Computed values

HSE06 on r2SCAN geometries run on amorphous In-Ga-Zn oxide (In:Ga:Zn = 1:4:1), Ga atom (bonded to 4 O; 3.38 Å from the defect) at interstitial H (charge -1; as a hydroxyl; nearest metals Ga at 2.4 Å, In at 2.7 Å, Ga at 3.0 Å, Ga at 3.3 Å and Ga at 3.4 Å) (remark: such values missed their lab check; a learned potential made the glass; metals trap two of the electrons, and in HSE06 such forms are almost never as stable as charge +1; includes a lasting rearrangement of the glass) finished: quadrupole coupling C_Q of ⁷¹Ga = 32.4 MHz
r2SCAN+rVV10 run on bare Ge(111)-(2×2) with adatoms and rest atoms, with adsorbed ZrCl4, not dissociated, surface concentration 0.60E14 cm-2 finished: deformation energy of the surface = 0.09 eV, deformation energy of the adsorbate = 0.34 eV, interaction energy of the deformed adsorbate and surface = -1.45 eV, nonlocal dispersion term of the adsorption energy = -0.39 eV, zero-point energy change on adsorption = 0.01 eV, highest harmonic wavenumber of the adsorbate = 380 cm-1